Computed values

Formula & System & Method & Remark & Result \\
\hline
CH$_{3}$CH$_{2}$CH$_{2}$CH* → CH$_{3}$CH$_{2}$CH$_{2}$C* + H* on the Ni/Si-terminated NiSi(010) surface (lattice parameters b < a < c) & - & r2SCAN+rVV10//rev-vdW-DF2 & the same calculation in rev-vdW-DF2 missed its lab check & forward barrier E$_{a}$,fwd, referenced to the adsorbed reactant 0.91 eV \\
gas-phase dissociative ionization e⁻ + MoCpCl(CO)3 → MoCp(CO)3⁺ + Cl + 2 e⁻ & - & B2GP-PLYP-D3(BJ)//ωB97X-D3(BJ) & not checked against measurements & thermochemical reaction threshold ΔE(0 K) 10.47 eV \\
low-density a-InGaZnO$_{4}$ (ρ = 5.24 g/cm³) & In atom (bonded to 5 O at 2.07 to 2.21 Å), no defects, quench #2 & LAK on r2SCAN geometries & such values missed their lab check, which had only other elements; a learned potential made the glass & ¹¹⁵In quadrupolar coupling constant C_Q -100 MHz \\
gas-phase dissociative electron attachment e⁻ + GaCl(NMe2)2 → Ga(NMe2)2 + Cl⁻ & - & PBE0-D3(BJ)//ωB97X-D3(BJ) & not checked against measurements & thermochemical reaction threshold ΔE(0 K) 0.97 eV \\
chlorine incorporated in place of oxygen in an amorphous In-Zn-O network (In-to-Zn ratio of 2 to 1) & site-averaged, Fermi level at the conduction band minimum (n-type limit), ½Cl$_{2}$ and ½O$_{2}$ references & r2SCAN & a learned potential made the glass; not checked against measurements; the sites that gave a value needn't be typical; some sites trap no further electrons; some of its traps are shallow in r2SCAN, and may ionise in a larger cell & formation energy at charge -1 3.10 eV \\
(100) surface of Si$_{0.5}$Ge$_{0.5}$ with each dimer capped by OH at silicon and H at germanium, the groups alternating sides along the row & Cl atom (in Cl3Hf; bonded to Hf; accepting an H bond from O; one of 3 alike) of the adsorbed product of the step O-H* + HfCl4 → O-HfCl3* + HCl, adsorbed at an areal density of 0.82/nm² & r2SCAN on r2SCAN+rVV10 geometries & one random arrangement of the alloy; the product may have lower forms & ground-state QTAIM charge of Cl -0.62 e; QTAIM charge of Cl in the presence of the core hole, including the hole's charge 0.09 e; adsorbate's uptake of Bader electrons in response to core ionisation (overstates the charge transfer) 0.18; CLS_max − CLS_min for Cl 2p3/2 over like atoms (initial state) 0.22 eV \\
elemental silicon & vacancy-H pair (Vac$_{\mathrm{Si}}$–H$_{\mathrm{i}}$), M$_{tot}$ = 0 μ_B at q = +1, M$_{tot}$ = 1 μ_B at q = 0 & r2SCAN & such energies were too low in their lab check & vertical photoluminescence energy for electron capture at charge +1 0.60 eV; optical ionization energy (vertical) for hole detrapping from charge +1 0.18 eV \\
polar orthorhombic (Pca21) Hf$_{0.5}$Zr$_{0.5}$O$_{2}$ & film orientation (101), -1% biaxial strain, Hf$_{16}$Zr$_{16}$O$_{64}$ simulation cell, one quasi-random structure & r2SCAN+rVV10 & - & effective coordination number of Hf 6.8; mean bond length around Hf 2.126 Å; effective coordination number of Zr 6.8; mean bond length around Zr 2.139 Å; effective coordination number of O 3.4; mean bond length around O 2.131 Å \\
rupture of the Ta–O linkage of TaO(OH)$_{2}$-OTaO(OH)$_{2}$ (a molecular model of Ta$_{2}$O$_{5}$) in water on attack by HO$_{2}$⁻ (whose O–O linkage stays intact) & pathway other than the lowest located, new ligand first coordinates at the metal center, 3 additional waters treated explicitly, 1 molar etchant & PBE0-D3(BJ)/SMD//B3LYP-D4 & this method missed its lab check; rough, as a constrained structure stands in for a saddle; the metal has fewer neighbors than in many solids, so may react far more easily than its film; the metal may hold too few waters; ωB97M-V's barriers on metals are below measured ones; forms with a further bridge, which can be much lower, were left out & Gibbs free energy of activation ΔG‡ at 25 °C for the greatest climb from the reactants or any previously reached minimum 64.4 kJ/mol \\
the gas-phase dissociative electron attachment e⁻ + RuI(CO) → RuI⁻ + CO & - & B2GP-PLYP-D3(BJ)//ωB97X-D3(BJ) & not checked against measurements; a ground state's spin is unsure & thermochemical reaction threshold ΔE(0 K) 0.39 eV \\
CHCHC(CCH)CHC adsorbed on the Ru (10$\bar{1}$5) facet & - & rev-vdW-DF2 & - & closest C(ads)–Ru(surf) contact 1.99 Å; longest C-C bond length in the adsorbate 1.47 Å \\
amorphous GaZnO_x (Ga/Zn = 2/1) & O atom (neighbours Zn at 1.93 Å (which has 4 O), Ga at 1.96 Å (4 O), Zn at 2.04 Å (4 O), Zn at 2.19 Å (5 O); 3.26 Å from the defect) at an O vacancy (charge +1; the missing O was bonded to 1 Ga and 2 Zn; nearest metals Zn at 1.5 Å, Ga at 2.0 Å, Zn at 2.8 Å, Ga at 3.0 Å and Zn at 3.1 Å) & HSE06 on r2SCAN geometries & not checked against measurements; a learned potential made the glass; this form is never the stable one in HSE06 & A$_{iso}$(¹⁷O) -33.3 MHz; ¹⁷O hyperfine coupling A$_{xx}$ (smallest-magnitude principal value) -22.2 MHz; ¹⁷O hyperfine principal value (intermediate in magnitude) -22.4 MHz; largest-magnitude ¹⁷O A-tensor principal component -55.3 MHz \\